r2SCAN+D4 run on Ti₇S₆ in P6₃/mmc finished: mean atomic volume = 16.2 Å³ per atom
HSE06 run on Ag2Au4Ga3Al3O12 in C2/m finished: net magnetization = 0.00 μ_B/atom